| formula | space group | system | method | result |
|---|---|---|---|---|
| Au3In | Pmmn | +2.25% biaxial strain in the (001) plane | PBEsol | near-Fermi-level density of states (DOS, window half-width ≈ 0.2 eV) 0.328 states/eV per atom; mean in-plane normal stress in the tension-positive convention 2.121 GPa |
| Mg-Ta-Ru compound MgTaRu₂ | P4/mmm, no. 123 | - | r2SCAN | V/N 15.3 Å³ per atom |